Simulation summary

Zr-Co-Au compound Zr2Co2Au [P4/mbm], (100) slab, 6.9 Å slab by HSE03 -> DOS within ~0.2 eV of E_F 0.692 states/eV per atom
sodium tin selenide (Na4SnSe4) [P-421c], (001) slab, 10.9 Å slab by LDA -> calculated band gap E_g 1.58 eV; vs experiment: bulk Na4SnSe4 (tetragonal): band gap = 2.17 eV (single crystal)
W2MoGe3Si3 [Cm], neutral silicon vacancy (V_Si) (next to 3 Ge, 2 Mo, 2 Si and 3 W), supercell size: 27 atoms by LDA -> DOS within ~0.4 eV of E_F 0.367 states/eV per atom
HgGa4Sb4Se [R3m], gallium-site zinc (Zn_Ga) (site 4 of 4), 1 out of 16 by r²SCAN -> substitution energy 0.45 eV
Cu3Sc2AlSiSe8 [P-4] by r²SCAN (remark: doubtful) -> hole eff. mass (directional harmonic avg.) 3.198 m₀
La4BiAs2Se [P2/m], W substituting for Bi, 1 in 4 by r²SCAN -> DOS within ~0.4 eV of E_F 0.246 states/eV per atom
Tl2SeI4(101) surface [I4/mmm], 11.7 Å slab by PBEsol -> E_surf 0.07 J m⁻²
TiNb2TaCo4Si4 [Pmm2] by PET-OMat-S (machine-learned potential) (remark: doubtful: the cell and its end members may not have kept one structure) -> ΔE_mix vs. Pmm2 Ti3TaCo4Si4 and Pmm2 Nb3TaCo4Si4 9.822 meV atom⁻¹